How well do first-principles methods describe ThSi2-type YSi2?

### Density
| source | value | notes |
|---|---|---|
| DFT-r2SCAN | 4.187 g/cm³ | calculated |
| DFT-PBEsol | 4.292 g/cm³ | calculated |
| r2SCAN+rVV10 | 4.21 g/cm³ | calculated |
| expt. | 4.39 g/cm³ | tetragonal, theoretical density |

### Lattice constant c
| source | value | notes |
|---|---|---|
| DFT-PBEsol | 14.64 Å | calculated |
| DFT-r2SCAN | 14.55 Å | calculated |
| expt. | 13.42 Å | alpha-ThSi2 type |

### Lattice constant a
| source | value | notes |
|---|---|---|
| DFT-PBEsol | 3.915 Å | calculated |
| DFT-r2SCAN | 3.977 Å | calculated |
| expt. | 4.04 Å | alpha-ThSi2 type |